- Ti₂GeC MAX phase (space group P6₃/mmc): r²SCAN atomic volume 13.3 Å³ per atom
- Ta₂OsAl₃ (space group P6₃/mmc): r²SCAN atomic volume 15.3 Å³ per atom
- Ca6Al2O (space group C2/m): r²SCAN+rVV10 atomic volume 26.4 Å³ per atom
- ThMoSn2 (space group Pnma): r²SCAN+rVV10 atomic volume 24.5 Å³ per atom
- La8Sn5Bi (space group I-4): r²SCAN+rVV10 atomic volume 33.6 Å³ per atom
- Na₃Au₂Sn (space group Fmm2): r²SCAN atomic volume 23.3 Å³ per atom
- CePt₂In₆Sn (space group I4/mmm): r²SCAN+rVV10 atomic volume 23.1 Å³ per atom
- CaLa₄N₄ (space group I4/m): r²SCAN atomic volume 20.3 Å³ per atom
- HfTaBe₄ (space group P6/mmm): r²SCAN atomic volume 12.2 Å³ per atom
- TmRuP (space group Pnma): r²SCAN atomic volume 16.4 Å³ per atom
- Sc₆GeS₄ (space group C2/m): r²SCAN atomic volume 19.4 Å³ per atom
- Nb₄Al₃C₆ (space group P6₃/mmc): r²SCAN atomic volume 11.2 Å³ per atom